1. CaGe₂Te₃ (Immm, no. 71): DFT-r2SCAN directionally averaged hole effective mass (harmonic mean) 0.108 m_0
2. Al₂YLaO₆ (Imm2, no. 44), at 12 GPa: LAK (remark: doubtful) directionally averaged hole effective mass (harmonic mean) 1.648 m_0